{"formula": "monoclinic LiSr2Mg2ScN4", "sg": "P21/c", "xc": "HSE06", "calculated smallest direct gap [eV]": 3.15, "calculated energy gap including spin-orbit interaction [eV]": 3.07}
{"formula": "triclinic Zn11SiTe8Se4", "sg": "P1", "xc": "r²SCAN+rVV10", "K0 [GPa]": 49}